First-principles data

tetragonal ordered AlP0.75As0.25 in P-4m2, #115, -0.8% uniaxial strain along [100] | PBEsol | volume: 21.0 Å³/atom
InGa3N4 in R3m, +2.25% shear strain between [1-100] and [11-20] | PBEsol | energy relative to the unstrained cell: 1.914 meV/atom | shear stress: 2.204 GPa
cubic F6 Fe1 La1 in Fm-3m, #225, -1.6% biaxial strain in the (110) plane | PBEsol+U | computed band gap: 4.07 eV
orthorhombic Ir3 Li3 Si2 Sn1 Ti3 in Imm2, #44, +0.75% biaxial strain in the (100) plane | PET-OMAD-S (machine-learned potential) (remark: without LO-TO splitting) | highest zone-center phonon: 474 cm-1
triclinic Ag1 Br3 Cl3 Na2 Tl1 in P1, #1 | HSE06 (remark: doubtful: the cell may not be fully relaxed) | computed smallest direct gap: 1.525 eV
RbLi5O6 in Imm2 | HSE06 | formation energy: -1.26 eV/atom
monoclinic F1 Rb1 S2 Sn1 in P21/m, #11 | r²SCAN | formation energy: -1.53 eV/atom
tetragonal Ba4 Ge3 O10 in I4/mmm, #139, +1.5% uniaxial strain along [110], other dimensions held | PBEsol | lowest optical phonon at the zone centre (negative if imaginary): 63.20 cm⁻¹
orthorhombic Co2 Cu1 Pt6 W3 in Cmmm, #65 | SevenNet-l3i5 (machine-learned potential) | bulk modulus: 247 GPa
rhombohedral Au1 F6 Fe1 in R-3, #148, on the lattice of RuAuF6 | PBEsol (remark: without LO-TO splitting) | highest zone-center phonon: 504 cm-1
monoclinic Al1 In1 S2 Se1 in Cc, #9 | r2SCAN+D4 (remark: doubtful: it includes the strain energy of another functional's geometry) | energy of mixing from In2S2Se and Al2S2Se in the I41md structure: -3.753 meV/atom
ilmenite-type ZnGeO3 in R-3, -1.5% biaxial strain in the (11-20) plane | r²SCAN | computed band gap: 3.29 eV